Task: estimate the SevenNet-l3i5 (machine-learned potential) result for MnAg8 (I4/mmm) (remark: not the ground state).
Answer: V/N 18 A^3/atom

Task: estimate the r2SCAN result for Ti6SiSn2 (P-62m).
Answer: crystal density 5.704 g/cm^3, mean nearest-neighbour (NN) spacing 2.638 Å, unit cell dimension a 7.178 Å, c-axis lattice parameter 3.606 Å and average distance from the Si site to its 9 nearest neighbors 2.572 Å

Q: What does RPA@PBEsol give for CoPd5 (P-62m) (remark: doubtful: it includes the strain energy of another functional's geometry)?
A: The enthalpy of formation is 0.0 eV per atom.

Task: estimate the PBEsol result for Ni3InSn2 (P6/mmm).
Answer: stiffness matrix element C44 57.10 GPa, Drude plasma energy ħω_p averaged over directions 4.439 eV, intraband plasma energy for polarisation parallel to the basal plane 3.062 eV, Drude ħω_p (c-axis component) 6.354 eV, ⟨ρλ⟩ (orientational average) 16.79 10⁻¹⁶ Ω m² and resistivity–mean free path product in the basal plane 26.43 10⁻¹⁶ Ω m²

Q: What does r2SCAN give for YZr5Al4 (P4/mmm)?
A: The enthalpy of formation is -0.3 eV per atom.

Task: estimate the PET-OMat-S (machine-learned potential) result for rocksalt MgSe.
Answer: V/N 21 A^3/atom

Task: estimate the r2SCAN result for HfTaNbC3 (Imm2) (-1.5% uniaxial strain along [100]).
Answer: mean density of states in a window of roughly ±0.2 eV centred on EF 0.285 states/eV per atom, E(ε) − E(0) 4.258 meV atom⁻¹ and uniaxial stress σ (positive in tension) -7.895 GPa

Task: estimate the r²SCAN+D3(BJ) result for Y3Ag2Ga (P4/mmm).
Answer: enthalpy of formation -0.5 eV per atom

Task: estimate the BLYP result for Mg2GeO4 (Fd-3m) (+3% uniaxial strain along [001]).
Answer: E(ε) − E(0) 5.455 meV atom⁻¹ and uniaxial stress σ (positive in tension) 5.419 GPa

Q: What does r2SCAN give for InGa5B2Sb8 (R3m)?
A: The V/N is 27 A^3/atom.

Task: estimate the LC-ωPBE result for Na2ThAs2 (P-3m1) (+1.2% biaxial strain in the (11-20) plane).
Answer: V/N 26 A^3/atom

Task: estimate the MS0 result for HfTaMo2C4 (Cmmm).
Answer: enthalpy of formation -0.2 eV per atom